First-principles data

CuRh9W2 (space group P4/mmm) was studied in DFT (r2SCAN), where its ρλ along the worst axis equals 16.1 ×10⁻¹⁶ Ω m².
Within r2SCAN+rVV10, HgGdRbS3 (space group Cmcm) is found to have a calculated smallest direct gap of 2.29 eV and a calculated E_gap with SO coupling of 2.25 eV.
Within DFT (r2SCAN), Rh6MnSc5 (space group Immm) is found to have a spontaneous magnetization of 0.28 T and a Fermi-level spin polarization of 19 %.
Within r2SCAN+U+rVV10, Tl2Ni(H2P2O7)2·2H2O (space group P-1) is found to have a Vzz at the Tl nucleus of -6.38 ×10²¹ V/m², an EFG asymmetry (Tl) of 0.07, a Vzz at the Ni nucleus of -1.56 ×10²¹ V/m², an EFG asymmetry (Ni) of 0.47, a modulus of the nickel nuclear quadrupole coupling e²Qq/h of 6.12 MHz and a highest zero-field quadrupole resonance frequency of the Ni nuclei of 3.17 MHz.
Within DFT (r2SCAN), Ga2AuY2 (space group C2/m) is found to have a R at λ = 450 nm of 40 %, a R at λ = 550 nm of 45 %, a R at λ = 633 nm of 53 % and a R at λ = 650 nm of 54 %.
Within r2SCAN shifted to the HSE06 gap, CrPbLi4O6 (space group C2) is found to have a calculated energy difference ΔE (absorption onset minus band gap) of 0.04 eV, a threshold energy for direct absorption of 10 per micrometer of 2.78 eV, a coefficient of direct absorption for 589 nm light of 0.00 per μm and an ideal solar cell efficiency η (thickness L = 0.5 μm, direct absorption) of 5.2 %.
C11H18N2O3S2 (space group P-1) was studied in r2SCAN+rVV10, where its minimum hydrogen–nitrogen bond distance d_min equals 1.03 Å, its minimum carbon–hydrogen bond distance d_min equals 1.09 Å, its minimum carbon–oxygen bond distance d_min equals 1.21 Å, its minimum carbon–nitrogen bond distance d_min equals 1.34 Å and its minimum carbon–sulfur bond distance d_min equals 1.67 Å.
Al5Zn3Ba2 (space group P-4m2) was studied in DFT (r2SCAN), where its cell volume per atom equals 22.8 A^3/atom.
C6H6As2Cl4N2 (space group P-1) was studied in r2SCAN+rVV10, where its calculated band-gap energy equals 3.06 eV.
Within DFT (r2SCAN), IrRhNiTa (space group Pmmm) is found to have a N(EF) of 0.36 per eV per atom.
WUK2O6 (space group I4/mmm) was studied in r2SCAN+U, where its minimum tungsten–oxygen bond distance d_min equals 1.90 Å, its minimum uranium–oxygen bond distance d_min equals 2.11 Å and its minimum potassium–oxygen bond distance d_min equals 2.93 Å.
AuFe2CsBr8 (space group C2/m) was studied in r2SCAN+U+rVV10, where its conduction-band density-of-states effective mass equals 9.8 m₀, its effective density of states for electrons at T = 300 K equals 7.7e+20 cm^-3, its energy separation to the next conduction band of the same spin equals 0.00 eV, its effective mass of holes equals 3.9 m₀, its DOS effective mass m*_DOS (holes) equals 5.2 m₀ and its effective density of states for holes at T = 300 K equals 3e+20 cm^-3.
C14H13CuN2O6P (space group P-1) was studied in r2SCAN+rVV10, where its formation energy per atom equals -0.45 eV per atom.
GaSc3CN (space group P-3m1) was studied in DFT (r2SCAN), where its volume-specific absorption cross-section σ_abs/V of a small sphere in H₂O (400–700 nm) equals 24 μm²/μm³ and its volume-specific absorption cross-section σ_abs/V of a small sphere in H₂O (700–1350 nm) equals 7.0 μm²/μm³.
Within DFT (r2SCAN), V2Ru3Ga (space group P4/mmm) is found to have an ε″ (interband, 3 eV) of 30 and an ε″ (interband, 5 eV) of 11.
Within DFT (r2SCAN), Ir6CoCr (space group P4/mmm) is found to have a mean imaginary dielectric constant ε₂ due to interband transitions at wavelengths of 800 to 2500 nm of 64.
Within DFT (r2SCAN), ZrPdCuZn (space group F-43m) (remark: metallic, and in good metals electrons carry most of the heat) is found to have a B/G ratio of 7.30, a longitudinal speed of sound of 4.43 km/s, a vt of 1.51 km/s, a Debye velocity of 1.72 km/s, a Debye temperature of 204 K and a minimum lattice contribution to the thermal conductivity of 0.66 W/mK.
Within DFT (r2SCAN), Ga2Ru4FeMg (space group P4/mmm) is found to have a magnetic moment per atom of 0.00 Bohr magnetons per atom.
Ni2Mg3Si3 (space group Cmcm) was studied in DFT (r2SCAN), where its 3d orbital population per Ni atom (occupied states) equals 9.0, its normalized first moment of the occupied Ni 3d projected density of states about EF equals -2.57 eV, its 3p orbital population per Si atom (occupied states) equals 3.6 and its normalized first moment of the occupied Si 3p projected density of states about EF equals -3.55 eV.
Within DFT (r2SCAN), Cu3Er2KSe5 (space group Cmcm) is found to have an average Bader volume of K of 20.9 Å3, an average Bader volume of Er of 15.0 Å3, an average Bader volume of Cu of 14.7 Å3 and an average Bader volume of Se of 29.9 Å3.
AlNaRb2O3 (space group C2/m) was studied in DFT (r2SCAN), where its energy above the hull (EAH) equals 31 meV atom⁻¹, its atomization energy per atom equals 4.22 eV per atom and its crystallographic density Dx equals 3.70 g/cm^3.
Within DFT (r2SCAN), KSm(SO4)2·H2O (space group P2_1/c) is found to have a CBM effective mass of 0.63 m₀.
Within r2SCAN+rVV10, SiBr3 (space group C2/m) is found to have a bulk modulus K of 9 GPa.
Within DFT (r2SCAN), HfScLa2P4 (space group P2/m) is found to have a cell volume per atom of 22.5 A^3/atom.
CoMn2V3(PO4)6 (space group P1) was studied in r2SCAN+U, where its minimum phosphorus–oxygen bond distance d_min equals 1.48 Å, its minimum vanadium–oxygen bond distance d_min equals 1.84 Å, its minimum cobalt–oxygen bond distance d_min equals 1.98 Å and its minimum manganese–oxygen bond distance d_min equals 2.15 Å.
Pt6IrFe2 (space group Fmmm) was studied in r2SCAN + spin-orbit coupling, where its magnetocrystalline anisotropy constant equals 2.90 MJ/m³ and its MAE equals 1.2 meV per magnetic atom.
Within DFT (r2SCAN), In5MgSc2 (space group Pbam) is found to have a modulus of the magnesium nuclear quadrupole coupling e²Qq/h of 3.61 MHz and a highest zero-field quadrupole resonance frequency of the Mg nuclei of 1.07 MHz.
LiH3F4 (space group R-3c) was studied in DFT (r2SCAN), where its CBM effective mass equals 0.62 m₀.
C3H3NO2S2 (space group P2_1/c) was studied in r2SCAN+rVV10, where its Vzz at the N nucleus equals 2.16 ×10²¹ V/m², its EFG asymmetry (N) equals 0.94, its modulus of the nitrogen nuclear quadrupole coupling e²Qq/h equals 1.07 MHz and its highest zero-field quadrupole resonance frequency of the N nuclei equals 1.05 MHz.
FeY3C3 (space group Cmcm) was studied in DFT (r2SCAN), where its average QTAIM charge of Y equals 1.71 e, its average QTAIM charge of Fe equals 0.29 e and its average QTAIM charge of C equals -1.81 e.
Mg2ZrZn9 (space group R-3m) was studied in DFT (r2SCAN), where its ħω_p (intraband, unscreened) equals 3.59 eV, its lowest of the three principal unscreened plasma energies equals 3.02 eV, its lowest-energy plasmon equals 13.20 eV, its solar absorptance at zero transmittance equals 37 %, its light transmittance τv of a 10 nm layer equals 14 % and its width of the hyperbolic region equals 0.00 eV.
CuFe3Zr2 (space group P6_3/mmc) was studied in DFT (r2SCAN), where its largest spin magnetic moment in an atom-centered sphere equals 2.45 μB and its stabilization energy of the best altermagnetic state over the best competing magnetic state equals -298 meV per magnetic atom.